{"compound": "Σ7(321)[-111] symmetric tilt GB of CsCl-type NiAl with Co replacing Al", "system": "areal solute density 1.09 atoms/nm²", "method": "DFT (PBEsol)", "Co dopant magnetic moment [μB]": 1.25}
{"compound": "Co substituting for Al at the Σ3 (112)[1-10] symmetric tilt grain boundary of L1₂ Al3Sc", "system": "areal solute density 1.22 atoms/nm²", "method": "DFT (LDA)", "remark": "the functionals differ on the solute's moment", "Co dopant magnetic moment [μB]": 0.00}